- surface reaction HCOOH_ads → HCOO_ads + H_ads on Mo(110) with 7.1 × 10¹⁴ cm⁻² of preadsorbed F, simulation cell of 1.12 nm² in the surface plane: optB88-vdW//rev-vdW-DF2 (remark: the same calculation in rev-vdW-DF2 missed its lab check on clean surfaces' barriers; the layer rearranges into a higher form than its reference, and a lower one may exist; further bonds break past the saddle) reaction barrier measured from the adsorbed reactant 0.78 eV, reverse barrier height, E$_{b}$,rev, from products at infinite separation on the surface 1.55 eV, change in transition-state energy from the clean surface, with both energies relative to the gas 0.49 eV
- periclase (magnesia), substitutional Pb impurity at the Mg site, neutral defects at 1e20 cm⁻³: r2SCAN + T-matrix and Boltzmann transport (remark: this method missed its lab check) κ$_{L}$ reduction at 300 K 37 %, extra thermal resistivity at T = 300 K 11 m K/kW
- dissociative ionization of gaseous HfBr$_{4}$ into HfBr$_{3}$ + Br⁺ + 2 e⁻ by electron impact: CCSD(T)//ωB97X-D3(BJ) (remark: not checked against measurements) thermodynamic threshold energy at 0 K 16.17 eV
- AlMe3 adsorbed on β-Si3N4(0001) with 6.0 Cl and 6.0 NH per nm², intact molecule, surface coverage 0.67 nm^-2: CCSD(T)-corrected RPA+rSE//r2SCAN+rVV10 (remark: not checked against measurements; counts from the monomer, though the vapour can be largely dimers; at best metastable, as a reacted form is lower in r2SCAN+rVV10) E$_{ad}$ (negative values indicate attraction to the surface) -0.36 eV
- SiHMe3 adsorbed on bare InP(110), coverage 0.68 per nm², intact: r2SCAN+rVV10 (remark: this method missed its lab check) E$_{ad}$ (negative values indicate attraction to the surface) -0.69 eV
- a Ge dangling bond (backed by three O) near the interface of GeO2 on Ge(001), 3.7 Å into the amorphous GeO2 from interface 2, total charge 0, reaction: Ge-H + H2O → Ge-OH + H2: DFT-r2SCAN (remark: one path at one site in one model; the products have a lower arrangement; only H's modes are counted; not checked against measurements) ZPE correction to E$_{a}$,fwd with ordinary hydrogen (protium) -0.160 eV, ZPE(TS) − ZPE(initial state), D isotope -0.113 eV, ΔZPE‡_rev (H) -0.004 eV, zero-point energy correction to the reverse barrier for deuterium -0.003 eV, ZPE correction to ΔE$_{rxn}$ with ordinary hydrogen (protium) -0.156 eV, ZPE correction to ΔE$_{rxn}$ with D in place of H -0.111 eV
- gold (Au) (Fm-3m), (111) cleavage through a layer of substitutional In on Au sites, 3.39 In atoms/nm² (1 per 4 primitive surface cells), charge-neutral supercell, cleaved between atomic layers 2.38 Å apart: RPBE on rescaled r2SCAN geometries (remark: not checked against measurements) change in unrelaxed cleavage energy per In atom with respect to the pristine crystal -0.41 eV, ideal cleavage strength (rigid separation, estimated at the opening where the r2SCAN stress peaks) 7.80 GPa, relative change in peak traction compared with the pure crystal, estimated at the r2SCAN peak opening -20.1 %
- CH$_{2}$C(CH$_{2}$)NH* → CH$_{2}$C(CH$_{2}$)N* + H* on Cu(111): RPBE//rev-vdW-DF2 reaction barrier measured from the adsorbed reactant 1.69 eV
- CoSi2 (Fm-3m), fluorite-type structure, under a constant hydrostatic pressure of 4 GPa, in tension along [111], other stresses relaxed, stress and strain counted from the hydrostatic state: DFT-r2SCAN (remark: the structure may change to another form before the highest stress; past the first instability in r2SCAN) minimum eigenvalue of the acoustic tensor at 25% tensile strain 30.8 GPa, minimum eigenvalue of the acoustic tensor at 30% tensile strain 26.8 GPa
- H interstitial in low-density amorphous InGaZnO$_{4}$ (5.53 g/cm³), charge -1, hydroxyl O bonded to Zn at 1.97 Å and In at 2.19 and 2.43 Å, next O at 1.74 Å from H: DFT-r2SCAN (remark: a learned potential made the glass; this method's wavenumbers just missed their lab check) harmonic wavenumber of the O–H stretching mode 3383 cm-1, oxygen–hydrogen bond length 0.981 Å, q$_{Bader}$(H) 0.60 e
- (001)-oriented polar orthorhombic Hf$_{0.5}$Zr$_{0.5}$O$_{2}$ (space group Pca2_1) between short-circuited (110)-oriented tungsten electrodes, 8 cation planes thick, ordered alloy, bcc W strained to fit the film, abrupt single-domain model, polarization counted from cubic fluorite, with W in place of all the outermost cations and 1 O added for each outermost cation at its top interface, polarized toward the top interface: r2SCAN+rVV10 (remark: not checked against measurements) top-contact Schottky barrier for electrons minus that of the stoichiometric contact -0.50 eV
- Rh(cyclo-CCH$_{2}$CH$_{2}$CHCHCH$_{2}$CH$_{2}$CH)* → Rh* + cyclo-CCH$_{2}$CH$_{2}$CHCHCH$_{2}$CH$_{2}$CH* on Rh(211): rev-vdW-DF2 (remark: this method puts whole depositions too far uphill) Δ$_{r}$E for separately adsorbed species 0.20 eV
- an isolated pair of neutral Y and Sn atoms, lowest electronic state found, head-on collision, by centre-of-mass energy: scalar-relativistic r2SCAN (remark: not checked against measurements) distance of closest approach at 1 eV 2.133 Å, distance of closest approach at 3 eV 2.013 Å, distance of closest approach at 10 eV 1.789 Å, distance of closest approach at 30 eV 1.527 Å, distance of closest approach at 100 eV 1.213 Å, distance of closest approach at 300 eV 0.942 Å
- reaction MoH(Cp)* → Mo(Cp)* + H* on Mo/N-terminated β-Mo2N(001): rev-vdW-DF2 d$_{TS}$(Mo-H), breaking bond 2.90 Å, imaginary frequency of the transition state (magnitude, rigid slab) 326 cm-1, Q$_{ads}$^TS (Bader, net) -0.10 e, ZPE correction to the forward barrier -0.04 eV
- amorphous multicomponent oxide with In, Ga and Zn cations in a mole ratio of 2:1:3, O atom (bonded to 3 In and 1 Zn; 2.79 Å from the defect) at an O vacancy holding two H (charge 0; as two H on metals; the missing O was bonded to 1 In and 2 Zn; nearest metals Zn at 2.2 Å, In at 2.2 Å, Zn at 2.4 Å, In at 2.9 Å and Zn at 3.2 Å): DFT-r2SCAN (remark: not checked against measurements; a learned potential made the glass; with the core hole its sign may differ) initial-state O 1s core-level binding energy shift relative to the O average in the defect-free film 0.21 eV, ΔE$_{B}$(O 1s, initial state) with respect to the same site in the defect-free cell -0.02 eV
- hydroxylated α-Al2O3(0001), with 15.3 bridging OH per nm², ordered monolayer of the aminosilane C15H35NSi (O-H* + R-SiMe2(NMe2) → O-SiMe2R* + HNMe2, R = undecyl): r2SCAN+rVV10 on rev-vdW-DF2 geometries (remark: not checked against measurements; a small difference, which magnifies errors) ΔE per added molecule (2.04 → 2.56 molecules/nm², ΔE < 0 favorable) -1.3 eV, ΔE per added molecule (2.56 → 3.41 molecules/nm², ΔE < 0 favorable) 2.1 eV